With DFT-HSE06, we obtain for Au on Al's site in wurtzite AlN (space group P63mc) (charge +2, spin 1, about C3v symmetry, nucleus: Al with 4 N at 1.87 to 1.96 Å, 3.11 Å from the atom with the most spin, mean of 3 alike) a quadrupole coupling constant CQ(²⁷Al) of 6.32 MHz, a quadrupole asymmetry parameter of 0.48, a net spin within the atom's Voronoi cell of 0.002 electrons and a spin-up minus spin-down p occupation in the atom's PAW sphere of 0.001 electrons.